Computed values

DFT-r2SCAN run on amorphous In-Ga mixed oxide with a molar In-to-Ga ratio of 3:1, O atom (bonded to 3 In; 2.65 Å from the defect) at an O vacancy (charge +2; the missing O was bonded to 3 In and 1 Ga; nearest metals Ga at 1.9 Å, In at 2.3 Å, In at 2.5 Å, In at 2.5 Å and In at 3.4 Å) (remark: not checked against measurements; a learned potential made the glass; includes a lasting rearrangement of the glass; without the cell's charged background, about 0.2 eV higher per unit of positive charge; with the core hole its sign may differ) finished: initial-state O 1s binding-energy shift (relative to its element's mean in the defect-free film) = 0.01 eV, initial-state O 1s binding-energy shift (relative to the same atom without the defect) = 0.41 eV
DFT-r2SCAN run on amorphous Ga-Zn mixed oxide with a molar Ga-to-Zn ratio of 1:2, O atom (bonded to 1 Ga and 2 Zn; 3.24 Å from the defect) at an O vacancy (charge 0; the missing O was bonded to 1 Ga and 2 Zn; nearest metals Zn at 1.4 Å, Ga at 1.5 Å, Zn at 2.2 Å, Ga at 3.2 Å and Ga at 3.5 Å) (remark: not checked against measurements; a learned potential made the glass; with the core hole its sign may differ) finished: initial-state O 1s binding-energy shift (relative to its element's mean in the defect-free film) = -0.13 eV, initial-state O 1s binding-energy shift (relative to the same atom without the defect) = 0.26 eV
DFT-r2SCAN run on amorphous InGaZnO4 (cooled at 270 K/ps), O atom (bonded to 1 In and 2 Ga; to 2 In and 2 Ga without the defect; 3.65 Å from the defect) at interstitial H (charge +1; as a hydroxyl; nearest metals Zn at 2.4 Å, In at 2.6 Å, Ga at 2.6 Å, In at 2.8 Å and In at 2.9 Å) (remark: not checked against measurements; a learned potential made the glass; without the cell's charged background, about 0.2 eV higher per unit of positive charge; with the core hole its sign may differ) finished: initial-state O 1s binding-energy shift (relative to its element's mean in the defect-free film) = 0.28 eV, initial-state O 1s binding-energy shift (relative to the same atom without the defect) = 0.06 eV
DFT-r2SCAN run on amorphous In-Ga mixed oxide with a molar In-to-Ga ratio of 1:1, O atom (bonded to 2 In and 1 Ga; 2.71 Å from the defect) at an O vacancy holding one H (charge +1; as H on metal; the missing O was bonded to 1 In and 2 Ga; nearest metals Ga at 1.8 Å, Ga at 2.2 Å, In at 2.5 Å, Ga at 2.8 Å and In at 3.6 Å) (remark: not checked against measurements; a learned potential made the glass; without the cell's charged background, about 0.2 eV higher per unit of positive charge; with the core hole its sign may differ) finished: initial-state O 1s binding-energy shift (relative to its element's mean in the defect-free film) = -0.32 eV, initial-state O 1s binding-energy shift (relative to the same atom without the defect) = 0.24 eV
DFT-r2SCAN run on amorphous In-Zn mixed oxide with a molar In-to-Zn ratio of 1:1, O atom (bonded to 2 In and 3 Zn; 3.11 Å from the defect) at interstitial H (charge -1; as H on metal; nearest metals Zn at 1.6 Å, Zn at 1.8 Å, In at 2.6 Å, In at 2.8 Å and Zn at 3.2 Å) (remark: not checked against measurements; a learned potential made the glass; usually not the lowest form at this charge; includes a lasting rearrangement of the glass; without the cell's charged background, about 0.2 eV higher per unit of positive charge; with the core hole its sign may differ) finished: initial-state O 1s binding-energy shift (relative to its element's mean in the defect-free film) = 0.14 eV, initial-state O 1s binding-energy shift (relative to the same atom without the defect) = 0.10 eV
DFT-r2SCAN run on amorphous phase of In-Ga-Zn-O with 5:1:6 cation stoichiometry, O atom (bonded to 2 In and 1 Zn; 2.58 Å from the defect) at interstitial H (charge -1; as H on metal; nearest metals In at 2.1 Å, In at 2.2 Å, In at 2.2 Å, In at 2.9 Å and Zn at 2.9 Å) (remark: not checked against measurements; a learned potential made the glass; usually not the lowest form at this charge; without the cell's charged background, about 0.2 eV higher per unit of positive charge; with the core hole its sign may differ) finished: initial-state O 1s binding-energy shift (relative to its element's mean in the defect-free film) = -0.35 eV, initial-state O 1s binding-energy shift (relative to the same atom without the defect) = -0.19 eV
DFT-r2SCAN run on amorphous phase of In-Ga-Zn-O with 1:1:4 cation stoichiometry, O atom (bonded to 1 In, 1 Ga and 1 Zn; 2.79 Å from the defect) at an O vacancy holding one H (charge +1; as H on metal; the missing O was bonded to 1 Ga and 2 Zn; nearest metals Zn at 1.9 Å, Ga at 1.9 Å, Zn at 2.3 Å, Zn at 3.5 Å and In at 3.6 Å) (remark: not checked against measurements; a learned potential made the glass; without the cell's charged background, about 0.2 eV higher per unit of positive charge; with the core hole its sign may differ) finished: initial-state O 1s binding-energy shift (relative to its element's mean in the defect-free film) = -0.19 eV, initial-state O 1s binding-energy shift (relative to the same atom without the defect) = 0.18 eV
DFT-r2SCAN run on amorphous In-Ga mixed oxide with a molar In-to-Ga ratio of 1:5, O atom (neighbours Ga at 1.85 Å (which has 4 O), Ga at 1.92 Å (5 O), Ga at 1.98 Å (5 O)), defect-free, quenched sample 1 (remark: not checked against measurements; a learned potential made the glass) finished: initial-state O 1s binding-energy shift (relative to its element's mean in the defect-free film) = -0.16 eV
DFT-r2SCAN run on amorphous In-Ga-Zn oxide (In:Ga:Zn = 1:2:1), O atom (of a hydroxyl; neighbours Zn at 2.02 Å (which has 5 O), Zn at 2.19 Å (4 O), In at 2.21 Å (5 O); H at 0.978 Å; 0.98 Å from the defect) at interstitial H (charge +1; as a hydroxyl; nearest metals Zn at 2.3 Å, Ga at 2.5 Å, In at 2.7 Å, Zn at 2.8 Å and Ga at 3.0 Å) (remark: not checked against measurements; a learned potential made the glass; includes a lasting rearrangement of the glass; without the cell's charged background, about 0.2 eV higher per unit of positive charge; with the core hole its sign may differ) finished: initial-state O 1s binding-energy shift (relative to its element's mean in the defect-free film) = 0.62 eV, initial-state O 1s binding-energy shift (relative to the same atom without the defect) = 0.67 eV
DFT-r2SCAN run on amorphous Ga-Zn oxide (Ga:Zn = 2:1), O atom (bonded to 2 Ga and 1 Zn; 3.02 Å from the defect) at an O vacancy holding one H (charge +1; as H on metal; the missing O was bonded to 3 Ga; nearest metals Ga at 1.9 Å, Ga at 2.4 Å, Ga at 2.6 Å, Ga at 3.0 Å and Zn at 3.3 Å) (remark: not checked against measurements; a learned potential made the glass; includes a lasting rearrangement of the glass; without the cell's charged background, about 0.2 eV higher per unit of positive charge; with the core hole its sign may differ) finished: initial-state O 1s binding-energy shift (relative to its element's mean in the defect-free film) = -0.55 eV, initial-state O 1s binding-energy shift (relative to the same atom without the defect) = 0.00 eV
DFT-r2SCAN run on a-In2O3, O atom (bonded to 4 In; 3.00 Å from the defect) at interstitial H (charge +1; as a hydroxyl; nearest metals In at 2.7 Å, In at 2.7 Å, In at 2.8 Å, In at 3.1 Å and In at 3.3 Å) (remark: not checked against measurements; a learned potential made the glass; includes a lasting rearrangement of the glass; without the cell's charged background, about 0.2 eV higher per unit of positive charge; with the core hole its sign may differ) finished: initial-state O 1s binding-energy shift (relative to its element's mean in the defect-free film) = 0.55 eV, initial-state O 1s binding-energy shift (relative to the same atom without the defect) = -0.03 eV
DFT-r2SCAN run on amorphous phase of In-Ga-Zn-O with 1:4:1 cation stoichiometry, O atom (bonded to 1 In and 2 Ga; 3.06 Å from the defect) at an O vacancy holding one H (charge +1; as H on metal; the missing O was bonded to 3 Ga; nearest metals Ga at 1.8 Å, Ga at 2.0 Å, Ga at 2.2 Å, Ga at 3.1 Å and Zn at 3.1 Å) (remark: not checked against measurements; a learned potential made the glass; without the cell's charged background, about 0.2 eV higher per unit of positive charge; with the core hole its sign may differ) finished: initial-state O 1s binding-energy shift (relative to its element's mean in the defect-free film) = 0.16 eV, initial-state O 1s binding-energy shift (relative to the same atom without the defect) = 0.18 eV